Simulation summary

r2SCAN+rVV10 run on amorphous Al2O3 with 7.2×10¹⁴ OH/cm², H2 adsorbed on a full inhibitor layer of 2,2,6,6-tetramethyl-3,5-heptanedione (enol) (bound by Hthd + OH* → C11H19O2* + H2O; 1.8 per nm²), surface cell area 1.11 nm² (remark: one patch of a glass that a learned potential made; the slab has a lower form) finished: shortest distance from the molecule's H to the surface's Al = 3.16 Å, net Bader charge of the adsorbed molecule = 0.00 e